In<sub>4</sub>AlSb<sub>4</sub>As in Imm2, No. 44 / r2SCAN meta-GGA (remark: doubtful: the gap is so narrow that the bands may be inverted) / effective mass of electrons 0.02 mₑ
CsSrAs in P4/nmm, No. 129 / BEEF-vdW / effective mass of electrons 0.22 mₑ
FrK<sub>2</sub>I<sub>2</sub>Cl in Cm, No. 8 / AM05 / effective mass of electrons 0.37 mₑ
MgCd<sub>2</sub>HgSe<sub>4</sub> in Pmm2, No. 25 / PBEsol+U / effective mass of electrons 0.06 mₑ
Ga5P4Sb in Imm2 / DFT (PBEsol) (remark: doubtful) / effective mass of electrons 0.30 mₑ
YScV<sub>2</sub>O<sub>8</sub> in I-4m2, No. 119 / SCAN / effective mass of electrons 1.15 mₑ
Al<sub>2</sub>CS in P-4m2, No. 115 / DFT (PBEsol) / effective mass of electrons 0.26 mₑ
H<sub>2</sub>InI<sub>2</sub>Br<sub>3</sub> in P1, No. 1 / r2SCAN+D4 / effective mass of electrons 0.79 mₑ
Rb<sub>2</sub>Na<sub>2</sub>HfS<sub>4</sub> in C222, No. 21 / r2SCAN meta-GGA / effective mass of electrons 0.53 mₑ
CuAuAl<sub>2</sub>O<sub>4</sub> in P-6m2, No. 187, (1,1) superlattice / GAM / effective mass of electrons 0.62 mₑ
BiSc<sub>3</sub>Te<sub>6</sub> in R3m, No. 160 / r2SCAN+rVV10 / effective mass of electrons 0.66 mₑ
Al<sub>6</sub>AsSb<sub>5</sub> in P3m1, No. 156 / PBEsol+SOC (remark: doubtful: the gap is so narrow that the bands may be inverted) / effective mass of electrons 0.11 mₑ
CsBi<sub>2</sub>F<sub>7</sub> in Cmmm, No. 65 / r2SCAN+D4 (remark: doubtful) / effective mass of electrons 0.59 mₑ
CaMg3H4N4 in P2 / SOGGA / effective mass of electrons 0.29 mₑ
Sc2Ga2AlN5 in R3m / r2SCAN+rVV10 / effective mass of electrons 0.25 mₑ
Cu<sub>2</sub>InBSe<sub>4</sub> in I-4, No. 82 / SG4 / effective mass of electrons 0.08 mₑ
CsRbLi<sub>2</sub>SnSe<sub>4</sub> in P2, No. 3 / DFT (PBEsol) / effective mass of electrons 0.32 mₑ
LaY<sub>3</sub>O<sub>4</sub>F<sub>4</sub> in I4mm, No. 107 / r2SCAN meta-GGA / effective mass of electrons 1.57 mₑ
SrMgS2 in P4/mmm / HSE06 hybrid DFT / effective mass of electrons 0.21 mₑ
CsRb<sub>2</sub>Au<sub>3</sub>P<sub>2</sub> in R-3m, No. 166 / DFT-LDA / effective mass of electrons 0.21 mₑ
Cd<sub>2</sub>Al<sub>3</sub>InO<sub>8</sub> in R-3m, No. 166 / r2SCAN meta-GGA / effective mass of electrons 0.29 mₑ
LiZrPdIn in F-43m, No. 216 / DFT (PBEsol) / effective mass of electrons 0.90 mₑ
Cd3HgZn2Te6 in P3m1 / r2SCAN+D3(BJ) / effective mass of electrons 0.08 mₑ
B<sub>6</sub>P in R-3m, No. 166, under 15 GPa / r2SCAN meta-GGA / effective mass of electrons 0.36 mₑ
YAuSe<sub>2</sub> in R-3m, No. 166 / r2SCAN meta-GGA / effective mass of electrons 0.33 mₑ
RbMgBi in P4/nmm, No. 129 / DFT (PBEsol) / effective mass of electrons 0.06 mₑ
Ga<sub>2</sub>AlP<sub>2</sub>N in Imm2, No. 44 / r2SCAN meta-GGA / effective mass of electrons 0.39 mₑ
MgYNO in Pmc21 / r2SCAN+D3(BJ)-ATM / effective mass of electrons 0.33 mₑ
Ba<sub>4</sub>HfGe<sub>3</sub>O<sub>12</sub> in P4/mmm, No. 123 / r2SCAN meta-GGA / effective mass of electrons 0.33 mₑ
K<sub>2</sub>I<sub>3</sub>Br in C2/m, No. 12 / HSE06 hybrid DFT / effective mass of electrons 0.71 mₑ
CdZn<sub>5</sub>S<sub>5</sub>Se in P3m1, No. 156 / r2SCAN+D3(BJ) / effective mass of electrons 0.18 mₑ
K<sub>2</sub>InLiTeSe in I2<sub>1</sub>2<sub>1</sub>2<sub>1</sub>, No. 24 / BEEF-vdW / effective mass of electrons 0.33 mₑ